Computed values

NaNbS2 (space group #194), (10-10) plane strained biaxially by +3% by DFT-PBEsol → m_h* (harmonic average over directions) 0.660 m_e, energy relative to the unstrained structure 15.66 meV/atom, mean in-plane stress σ_∥ (positive = tensile) 4.486 GPa